formula & space group & experimental value & method & result \\
\hline
RhRu2O6 & P21/c & - & r2SCAN & density 7.08 g/cm³; energy above competing phases 4 meV/atom; cohesive energy 5.03 eV/atom; states at Fermi level 0.34 per eV per atom \\
SnMoO4 & C2 & - & r2SCAN & density 4.09 g/cm³; energy above competing phases 131 meV/atom; cohesive energy 5.23 eV/atom \\
Cu4SnTe4 & C2/m & - & r²SCAN+rVV10 & density 6.94 g/cm³; energy above competing phases 24 meV/atom; cohesive energy 3.45 eV/atom; states at Fermi level 0.46 per eV per atom \\
rutile (TiO2) & - & density = 4.28 g/cm³ (rutile), cohesive energy = 6.6 eV per atom (rutile) & r²SCAN+rVV10 & density 4.28 g/cm³; cohesive energy 6.91 eV/atom \\